DFT results

Y-Ru-Au compound Y5Ru2Au (Fmmm, No. 69), neutral Y_Ru (site 2 of 2), 32 atoms/cell / r2SCAN+SOC / mean density of states in a window of roughly ±0.4 eV centred on E_F: 0.855 states/eV per atom
HfSnS2Te2 (P3m1, No. 156), neutral v_Sn (next to 6 S), 36 atoms/cell / OFR2 / mean density of states in a window of roughly ±0.4 eV centred on E_F: 0.636 states/eV per atom
nickel aluminum oxide NiAl2O4 (I41/amd, No. 141), Pb_Al, on 1 of 8 sublattice sites / DFT (PBEsol) / unit-cell edge length c: 8.157 Å / avg. dopant–NN distance (6 neighbors): 2.180 Å / ΔV/V (per-atom volumes): 5.386 %
tantalum germanide TaGe2 (P3212, No. 153), Bi_Ge, on 1 of 18 sublattice sites / DFT (r2SCAN) / mean density of states in a window of roughly ±0.4 eV centred on E_F: 0.303 states/eV per atom
CrSiTe3 (R-3, No. 148), freestanding sheet, 2-layer stack / r2SCAN+D3(BJ) / average nearest-neighbor distance: 2.520 Å / height difference Δz between the highest and lowest atoms: 10.44 Å / mean interlayer distance: 6.975 Å
Ca-Ag-Zn-Ga compound Ca4Ag2ZnGa (R-3m, No. 166), (11-20) slab, d_slab = 5.1 Å / hybrid DFT (HSE06) / workfunction: 2.86 eV
hafnium nickel germanide HfNiGe2 (Pmn21, No. 31), (100) slab, d_slab = 7.8 Å / r2SCAN+rVV10 / mean density of states in a window of roughly ±0.2 eV centred on E_F: 0.524 states/eV per atom
PdCuIn4 (I422) / DFT (r2SCAN) / mean density of states in a window of roughly ±0.4 eV centred on E_F: 0.369 states/eV per atom
Al6PAs5 (C2, No. 5) / DFT (r2SCAN) / cell volume per atom: 22.5 Å³ per atom
CdHgAsBr (Pmma), sheet, 2 layers / r2SCAN+D3(BJ) / energy of cleavage: 0.40 J m-2
SrScAgTe3 (P21/m), (001) surface, 9.5 Å film / DFT (PBEsol) / electron affinity χ: 4.22 eV
(11-20) CaAlSiH surface (P3m1, No. 156), d_slab = 6.2 Å / TASK / electron affinity χ: 3.19 eV
SnGeSi6 (P3m1, No. 156), Al_Ge, on 1 of 4 sublattice sites / DFT (r2SCAN) / lattice parameter a: 3.939 Å / unit-cell edge length c: 13.18 Å / avg. dopant–NN distance (4 neighbors): 2.433 Å / ΔV/V (per-atom volumes): 0.310 %
Bi12SnO20 (I23), P substituting for O (3-fold site), 1 in 20 / DFT (LDA) (remark: doubtful: it includes the strain energy of another functional's geometry) / substitution energy: 4.94 eV
GaAlS3 (Pnma) / PET-OMat-S (machine-learned potential) (remark: without LO-TO splitting) / highest Γ-point phonon frequency: 421 1/cm
orthorhombic BeSiN2 (Pna21), (010) surface, 11.5 Å film / hybrid DFT (HSE06) / specific surface energy: 2.60 J m-2